First-principles data

reaction Ru(C2H5)Cp(CO)2* → RuCp(CO)2* + C2H5* on Ru(0001) precovered with 7.5 CO per nm², periodic surface cell of 1.59 square nanometres by harmonic transition-state theory on optB88-vdW//rev-vdW-DF2 (remark: the same calculation in rev-vdW-DF2 missed its lab check on clean surfaces' barriers; may be too fast, as any rise to the separated fragments isn't counted) → log10(k_1/s⁻¹), forward step, T = 200 °C 7.1, log10(k_1/s⁻¹), forward step, T = 300 °C 8.0, log10(k_1/s⁻¹), forward step, T = 400 °C 8.7, log10 of the reactive sticking probability at 300 °C, assuming no blocking by the layer 0.0
elementary step Rh(CH₂CHCH₂)(CO)₂* → Rh(CH₂CHCH)(CO)₂* + H* on H-covered Rh(111) with 9.9 preadsorbed H atoms per nm², periodic surface cell of 1.01 square nanometres by harmonic transition-state theory on RPBE//rev-vdW-DF2 (remark: the barrier may be too high, as the path starts above the reactants' lowest state; may be too fast, as any rise to the separated fragments isn't counted) → log10(k_1/s⁻¹), forward step, T = 200 °C -4.4, log10(k_1/s⁻¹), forward step, T = 300 °C -1.6, log10(k_1/s⁻¹), forward step, T = 400 °C 0.4, log10 of the reactive sticking probability at 300 °C, assuming no blocking by the layer -9.0